Simulation summary

[PET-OMat-S (machine-learned potential)] tetragonal MoGe2, substitutional Be on the Ge site, site fraction 1/18: substitution energy E_sub = 0.5 eV
[SevenNet-l3i5 (machine-learned potential)] La4Ge2As (space group I-42d, tetragonal), substitutional Bi on the As site, site fraction 1/4: substitution energy E_sub = 1.1 eV
[PET-OMat-S+D3(BJ) (machine-learned potential)] wolframite InNbO4, substitutional Si on the In site, site fraction 1/4: substitution energy E_sub = -0.7 eV
[PBEsol] MgCd6ZnSe8 (space group P-42m, tetragonal), substitutional Sb on the Se site (next to 3 Cd and 1 Mg), site fraction 1/16 (remark: doubtful): substitution energy E_sub = 2.4 eV
[BLYP] Mn2SnS4 (space group Cmmm), N substituting for S (5-fold site), 1 in 16 (remark: doubtful: it includes the strain energy of another functional's geometry): substitution energy E_sub = 1.9 eV
[PBEsol] PbCd2STe2 (space group P3m1, trigonal), substitutional Hg on the Cd site (next to 4 Te), site fraction 1/8: substitution energy E_sub = 0.5 eV
[rMS-RPBEl] YPt4Ga2Al (space group R-3m), Si substituting for Al, 1 in 4 (remark: doubtful: it includes the strain energy of another functional's geometry): substitution energy E_sub = 0.8 eV
[r2SCAN+D3(BJ)-ATM+SOC] Zr5Si3 (space group Fmmm, orthorhombic), substitutional Ge on the Si site (9-fold site), site fraction 1/12: substitution energy E_sub = 0.2 eV